First-principles data

Zn₂Cd₂S₃Se (No. 156), biaxially strained by +0.5% in the (0001) plane by r2SCAN+rVV10 -> energy relative to the unstrained structure 0.399 meV per atom, mean in-plane stress σ∥ (positive = tensile) 0.552 GPa
zinc-blende ZnS (No. 216), biaxially strained by -2.4% in the (001) plane by DFT (PBE) -> energy relative to the unstrained structure 7.324 meV per atom, mean in-plane stress σ∥ (positive = tensile) -2.287 GPa
rock-salt barium sulfide (No. 225), +2% uniaxial strain parallel to [001] by DFT (PBE) -> energy relative to the unstrained structure 3.229 meV per atom, uniaxial stress (tension positive) 1.507 GPa
Bi₂AlGa (No. 115), +2% uniaxial strain parallel to [001] by PET-OMat-S+D3(BJ) (machine-learned potential) -> energy relative to the unstrained structure 1.641 meV per atom, uniaxial stress (tension positive) 0.816 GPa
Al₄AgNi₃ (No. 65), +1.5% biaxial strain in (001), no Poisson relaxation by CHGNet 0.3.0 (machine-learned potential) -> energy relative to the unstrained structure 4.867 meV per atom, mean in-plane stress σ∥ (positive = tensile) 3.862 GPa
BAlN₂ (No. 115), biaxially strained by -1.5% in the (001) plane by DFT (PBEsol) -> energy relative to the unstrained structure 6.305 meV per atom, mean in-plane stress σ∥ (positive = tensile) -7.825 GPa
ZrHf₃O₈ (No. 115), biaxially strained by +0.75% in the (100) plane by DFT (PBEsol) -> energy relative to the unstrained structure 0.991 meV per atom, mean in-plane stress σ∥ (positive = tensile) 2.222 GPa
GeSi5N8 (Pm), -2.4% biaxial strain in the (100) plane by DFT (PBEsol) -> energy relative to the unstrained structure 18.14 meV per atom, mean in-plane stress σ∥ (positive = tensile) -11.51 GPa
HgCdS₂ (No. 156), +2% strain along [11-20], no Poisson relaxation by PET-OMat-S (machine-learned potential) -> energy relative to the unstrained structure 2.480 meV per atom, uniaxial stress (tension positive) 1.468 GPa
SnMgNa₂ (No. 194), -1% uniaxial strain parallel to [0001] by MACE-MPA-0+D3(BJ) (machine-learned potential) -> energy relative to the unstrained structure 0.359 meV per atom, uniaxial stress (tension positive) -0.446 GPa
CdZnO2 (P-4m2), +1.5% uniaxial strain along [100], other dimensions held by DFT (PBEsol) -> energy relative to the unstrained structure 1.467 meV per atom, uniaxial stress (tension positive) 2.510 GPa
chromia (No. 167), -0.75% uniaxial strain parallel to [0001] by MACE-MPA-0 (machine-learned potential) -> energy relative to the unstrained structure 0.389 meV per atom, uniaxial stress (tension positive) -1.637 GPa
theta-alumina (No. 12), +0.5% uniaxial strain parallel to [010] by PET-OMAD-S (machine-learned potential) -> energy relative to the unstrained structure 0.262 meV per atom, uniaxial stress (tension positive) 1.746 GPa
Hg4S2TeSe (P-4m2), +3.6% biaxial strain in the (110) plane by Stillinger-Weber (force field) -> energy relative to the unstrained structure 13.70 meV per atom, mean in-plane stress σ∥ (positive = tensile) 2.139 GPa
Al₄PSb₃ (No. 25), +2% biaxial strain in (001), no Poisson relaxation by DFT (PBE) -> energy relative to the unstrained structure 8.373 meV per atom, mean in-plane stress σ∥ (positive = tensile) 2.321 GPa
sellaite (magnesium fluoride), biaxially strained by +2% in the (001) plane by SevenNet-0 (machine-learned potential) -> energy relative to the unstrained structure 4.408 meV per atom, mean in-plane stress σ∥ (positive = tensile) 3.023 GPa